{"formula": "AuGaTe4", "sg": "C2/m", "xc": "r2SCAN+rVV10", "CIE L*": 86, "a* value": -1, "CIE 1976 b* coordinate": 2, "CIELAB chroma": 3}
{"formula": "Ba2Pd6CuSi", "sg": "C2/m", "xc": "r²SCAN", "CIE L*": 77, "a* value": 2, "CIE 1976 b* coordinate": -2, "CIELAB chroma": 3}